- ordered Ti3Ni2In0.5Ga0.5 (I4/mmm): SCAN (remark: doubtful: it includes the strain energy of another functional's geometry) formation energy -0.40 eV per atom
- MgMo2Au3 (P4/mmm): MS-B86bl formation energy -0.02 eV per atom
- CdSbP (C2): PET-MAD-S 1.6 (machine-learned potential) formation energy -0.06 eV per atom
- LaPdHgGa2 (I-4m2): SevenNet-l3i5 (machine-learned potential) formation energy -0.61 eV per atom
- ordered CaHf0.5Zr0.5As2 (P2/m): PET-OMat-S (machine-learned potential) formation energy -1.15 eV per atom
- SnAu2Sb (R-3m): PET-OMat-S (machine-learned potential) (remark: doubtful: it relaxed to a cell whose proportions differ from the given one's by over 8%) formation energy -0.09 eV per atom
- RuMo3Nb4 (Pmmm): PBEsol formation energy -0.19 eV per atom
- SnZn5Si (P4/mmm): LDA formation energy 0.18 eV per atom